DFT results

| Compound | Case | Theory | Remark | Isotropic ²⁹Si hyperfine coupling a [MHz] | Axial ²⁹Si hyperfine coupling b (A∥ = a + 2b) [MHz] |
|---|---|---|---|---|---|
| Si | boron–nickel defect pair (B$_{Si}$–Ni$_{i}$), charge 0, spin 1/2, about Cs symmetry, nucleus: Si with 4 Si at 2.36 to 2.44 Å and 1 Ni at 2.44 Å, 2.44 Å from the atom with the most spin, mean of 2 alike | PBEsol on HSE06 geometries | another electronic state than HSE06's; the isotropic part lacks core polarization | -3.50 | -3.18 |